Calculated properties

formula & space group & system & method & mean atomic volume [Å³/atom] \\
\hline
orthorhombic BaSe$_2$Mo$_2$O$_{11}$ & Cmc2$_1$, no. 36 & - & optB88-vdW & 16 \\
rhombohedral Zr$_5$Si$_4$ & R$\bar{3}$m, no. 166 & +1.5% biaxial strain in the (0001) plane & PET-OMAD-S (machine-learned potential) & 20 \\
rhombohedral Nb$_4$W$_2$CoNi & R$\bar{3}$m, no. 166 & - & MACE-MPA-0 (machine-learned potential) & 16 \\
tetragonal W$_6$PtRh & P4/mmm, no. 123 & -2% uniaxial strain along [001] & r2SCAN & 16 \\